Calculated properties

| formula | symmetry | functional | result |
|---|---|---|---|
| tetragonal titanium(III) oxyfluoride (TiOF) | P42/m, no. 84 | r²SCAN | G 56 GPa; Young's modulus 148 GPa |
| Ti4BN2 | Cmcm | r²SCAN | minimum over directions of the r2SCAN phonon-limited resistivity ρ at 300 K 29.02 micro-ohm cm |